First-principles data

| formula | space group | case | method | volume [Å³ per atom] |
|---|---|---|---|---|
| WVSe4 | P21/c | spins alternating (001) planes | PBEsol | 18.7 |